Simulation summary

AuBe5-type ZrNi5, (111) plane strained biaxially by +2.4%, remaining dimensions unchanged by DFT-PBE → mean distance to the nearest neighbour 2.513 Å, shortest distance from Ni to its first shell of neighbours 2.373 Å, longest distance from Ni to its first shell of neighbours 2.963 Å
NiAl5 in C2/m, (001) plane strained biaxially by +4.5%, remaining dimensions unchanged by PET-OMat-S (machine-learned potential) → energy relative to the unstrained cell 33.44 meV/atom, mean in-plane stress, positive in tension 7.050 GPa
WVS4, 2D sheet by DFT (LDA) (remark: doubtful: it includes the strain energy of another functional's geometry) → formation energy -1.0 eV per atom
NiS in Fm-3m, uniaxial ε_[111] = +4.5%, ε⊥ = 0 by DFT-PBE → uniaxial stress, positive in tension 6.381 GPa